Calculated properties

amorphous InGaZnO4 (cooled at 3 K/ps), In atom (neighbours O at 2.02, 2.03, 2.14, 2.26 and 2.61 Å; nearest metal Ga at 3.16 Å; 4.32 Å from the defect) at an O vacancy (charge +1; the missing O was bonded to 3 Ga; nearest metals Ga at 1.8 Å, Ga at 2.0 Å, Ga at 2.4 Å, Ga at 2.8 Å and Zn at 3.4 Å) | LAK on r2SCAN geometries (remark: a learned potential made the glass; this form is never the stable one in HSE06) | s-orbital spin population in the atom's PAW sphere -0.001 electrons | n_p↑ − n_p↓ within the atomic PAW sphere -0.001 electrons | on-site d spin population (PAW sphere) 0.000 electrons